Computed values

| formula | space group | case | method | remark | result |
|---|---|---|---|---|---|
| cubic Sc3InN4 | Pm-3m, cubic | - | PET-OMAD-S (machine-learned potential) | - | shear modulus (VRH average) 136.8 GPa; Hill Young's modulus EH 333.6 GPa; InN–ScN mixing energy (Fm-3m endmembers as reference) 66.62 meV atom⁻¹; polycrystalline Poisson's ratio ν (Hill average) 0.219; polycrystalline longitudinal sound velocity 8.314 km s⁻¹; isotropic aggregate VS 4.987 km s⁻¹ |
| hexagonal InAlS3 | P6_3/mmc, hexagonal | Sn_In, 12.5% Sn | DFT-HSE06 | doubtful | computed widest gap in the density of states around EF 0.892 eV; total spin moment per cell 0.500 μB; maximum local spin moment 0.135 μB |
| hR6-calcium disilicide | - | - | r2SCAN+D4 | - | near-Fermi-level density of states (DOS, window half-width ≈ 0.4 eV) 0.151 states/eV per atom |
| ε-Cu3Sn | Pmmn | (100) surface, 6.4 Å film | MACE-MPA-0 (machine-learned potential) | - | γ_surf 0.79 J m⁻² |
| trigonal Ge5Si3 | P3m1, trigonal | Ga_Si (site 1 of 3), 8.33% Ga | DFT-PBEsol | - | cell parameter a 3.945 angstrom; c-axis lattice parameter 12.98 angstrom; mean distance between the dopant and its 4 nearest neighbours 2.422 angstrom; ΔV_atom/V_atom 0.436 % |
| monoclinic LiCrO2 (lithium chromite) | C2/m, monoclinic | - | DFT-PBE | - | cell parameter a 4.947 angstrom; lattice constant b 2.942 angstrom; c-axis lattice parameter 5.127 angstrom |
| HfSSe | P63mc | sheet, 2 layers | PBE+D3(BJ) | doubtful | EA 5.64 eV |
| monoclinic YSc2In3N6 (100) | C2/m, monoclinic | 9.8 Å film | DFT-PBEsol | - | IP 4.38 eV |
| Na2PdAs2 | Cmcm | (100) surface, 9.0 Å film | DFT-PBEsol | - | vacuum work function 3.57 eV |
| ZrSnTe10 | - | atomically thin sheet | DFT-PBEsol | doubtful | vacuum work function 5.07 eV |
| monoclinic VNbC2 | C2/m, monoclinic | - | DFT-PBEsol | - | average distance d_avg from V to the 6 nearest atoms 2.112 angstrom |
| epsilon-FeSi-type nickel monosilicide (001) | - | 8.9 Å film | DFT-PBEsol | - | γ_surf 1.09 J m⁻² |
| BaZn2Sn2 | - | thin film exposing the (100) face, about 7 Å thick | LDA+SOC | - | near-Fermi-level density of states (DOS, window half-width ≈ 0.2 eV) 0.423 states/eV per atom |
| orthorhombic GeSiO4 (110) | C222_1, orthorhombic | 15.2 Å film | HSE06@PBE | - | computed VBM–CBM gap 5.80 eV |
| Ga5AlAs6 | P3m1 | Hg substituting for Ga (site 5 of 5), 1 in 15 | r2SCAN+rVV10 | doubtful | computed widest gap in the density of states around EF 0.642 eV |
| monoclinic FeMoSi2 | P2_1, monoclinic | - | vdW-DF-cx | - | magnetization M 0.04 μB/atom |